Formula & Space group & Case & Theory & Remark & Result \\
\hline
Zr2Ga3Sn & Pmma & - & r2SCAN & - & shear modulus 54 GPa; modulus of elasticity in tension 136 GPa \\
4e15 cm-3 doped 3C-BN of thickness 20 µm & - & - & Quantum ESPRESSO (PBE) & - & breakdown voltage 5670 V; field at which an electron creates 10⁴ electron–hole pairs per centimetre travelled 7.22 MV/cm; minimum hole energy for impact ionisation 6.37 eV \\
monoclinic NiPdO4 & P2/m, No. 10 & (001) surface, non-spin-polarized & r²SCAN+rVV10 & - & E_surf 0.21 J/m^2 \\
tetragonal CuGaCl4 & P-42c, No. 112 & start: r²SCAN & G0W0 from r²SCAN & - & lowest direct Eg^QP (G0W0 from r2SCAN) 3.89 eV; energy difference between the lowest direct and fundamental quasiparticle gaps (G₀W₀, r²SCAN starting point) 0.09 eV \\
Si: silicon with 1 B and 1 H added, and 3 Si removed, structure f76604 & - & - & our DFT code (PBEsol) & - & energy relative to the initial configuration 0.53 eV \\
hexagonal ZrIrSn & P-62m, No. 189 & - & r2SCAN & - & magnetization M 0.00 Bohr magnetons per atom \\
cubic Be4P6N12Te & I-43m, No. 217 & - & r2SCAN & - & shear modulus 112 GPa; modulus of elasticity in tension 274 GPa \\
Li3CuO2 & Ibam & - & HSE06 & - & calculated min. direct gap 3.22 eV \\
rhombohedral Ni4Al3Si5 & R3m, No. 160 & - & r2SCAN & - & magnetization M 0.00 Bohr magnetons per atom \\
hexagonal AuGaO2 & P63/mmc, No. 194 & (10-10) surface, against: TiO2 & HSE06, with the vacuum from r²SCAN+rVV10 & - & HSE06 ionization potential 5.50 eV; electron affinity (EA) from the HSE06 hybrid functional 4.44 eV \\
Ni6Si2B & P-62m & - & r2SCAN & - & formation energy per atom -0.46 eV atom⁻¹ \\
P-doped ZnTe (10^17.75 cm⁻³) grown at 1000 °C with an anion share of 0.2 & - & - & our DFT code (r²SCAN) & - & log10 of the hole concentration in cm⁻³ 18.14; base-10 logarithm of the compensating charge per cubic centimeter 12.96; log₁₀ solid solubility (cm⁻³) 20.45; chemical-potential supersaturation -1.28 eV \\
TmPdGa2 & Cmcm & (010) surface & RPBE & - & CH3 adsorption energy (RPBE) 0.79 eV; Ead of C using RPBE 2.26 eV; RPBE-calculated ΔE_ads(C) − ΔE_ads(CH3) 1.48 eV \\
monoclinic BaAsSe3 & P21/c, No. 14 & - & r²SCAN+rVV10 & - & mean atomic volume 30.1 Å³ per atom \\
tetragonal LaTiNb8 & P4/nmm, No. 129 & - & PBE & - & formation energy per atom 0.04 eV atom⁻¹ \\
trigonal Mg2BeF6 & P-31m, No. 162 & - & r2SCAN & - & formation energy per atom -3.51 eV atom⁻¹ \\
orthorhombic Li2Ta3WO12 & Cmm2, No. 35 & (100) surface & r2SCAN & - & E_surf 0.61 J/m^2 \\
K2PtCl6-type Rb2TeCl6 & - & H interstitial (H_i) & r²SCAN+rVV10, against HSE06's band edges & - & donor ionization energy 1.32 eV; acceptor ionization energy 2.35 eV; deepest defect transition level, from the nearer of the VBM and CBM 1.32 eV \\
orthorhombic BaLu2O4 & Pnma, No. 62 & - & r2SCAN & - & mean atomic volume 14.8 Å³ per atom \\
YNi4In & F-43m & species: O2 & r2SCAN & - & energy released on O2 uptake 10.66 eV per molecule; gravimetric O2 uptake in the first step 2.2 % \\
monoclinic Mg2AlO2(BO3) & P2/m, No. 10 & - & r2SCAN & - & mean atomic volume 9.2 Å³ per atom \\
rhombohedral Na4BaO3 & R-3, No. 148 & element: Na, temperature: 600, vacancies: 2 & PET-MAD, by classical dynamics & the mean slope of a curved Arrhenius plot & activation energy of sodium self-diffusion with 2% vacancies on the sodium sublattice from molecular dynamics with a universal machine-learning interatomic potential 0.41 eV \\
tetragonal LaZrTa5W3 & P4/nmm, No. 129 & - & r2SCAN & - & mass density 14.36 g/cm³; energy relative to competing phases 54 meV atom⁻¹; cohesive energy of the solid 7.35 eV atom⁻¹; density of states at the Fermi energy 0.94 per eV per atom \\
LaPdGe & Imm2 & - & r2SCAN & - & formation energy per atom -1.00 eV atom⁻¹ \\
monoclinic Y3Zr7Si6 & Pm, No. 6 & - & r2SCAN & - & formation energy per atom -0.80 eV atom⁻¹ \\
monoclinic K2ZrO2(O2) & C2/c, No. 15 & - & r2SCAN & - & mean atomic volume 16.7 Å³ per atom \\
4H-BP layer (d = 20 µm, doping N = 3·10¹⁵ cm⁻³) & - & - & Quantum ESPRESSO (PBE) & - & breakdown voltage 956 V; critical field Ec 1.03 MV/cm; field at which an electron creates 10⁴ electron–hole pairs per centimetre travelled 1.26 MV/cm; electron vd at breakdown 0.871 10⁷ cm/s \\
hexagonal Be2AlCN & P63/mmc, No. 194 & - & r2SCAN & - & magnetization M 0.00 Bohr magnetons per atom \\
tetragonal Rb2NaPdF5 & I4mm, No. 107 & - & r2SCAN & - & mean atomic volume 17.7 Å³ per atom \\
cubic CaYPd2 & Fm-3m, No. 225 & - & PBE & - & magnetization M 0.00 Bohr magnetons per atom \\
trigonal KLaBe3O5 & P3, No. 143 & - & r²SCAN+rVV10 & - & formation energy per atom -2.87 eV atom⁻¹ \\
AuAlO2 & R-3m & (01-12) surface & r2SCAN & - & E_surf 1.01 J/m^2 \\